DFT results

optB88-vdW//r²SCAN+rVV10 run on Ru(0001) (clean surface), reaction Ru(dmbd)(CO)3 → Ru(dmbd)(CO)3* (between the inhibitors; Ru(dmbd)(CO)3 = tricarbonyl(2,3-dimethylbutadiene)ruthenium) at a full inhibitor layer of pyridine (bound by pyridine → pyridine*; 2.5 per nm²), A = 1.57 nm² per cell (remark: not checked against measurements; other bonds change too; the inhibitors move aside, over an unknown barrier) finished: energy change of reaction from isolated reactants to adsorbed products = -2.31 eV
RPBE//rev-vdW-DF2 run on MoO(C2H5)Cl2* dissociation to MoO(C2H4)Cl2* + H* at the (110) surface of molybdenum (remark: this method puts whole depositions too far uphill) finished: ΔEr (each adsorbed species calculated separately) = -0.43 eV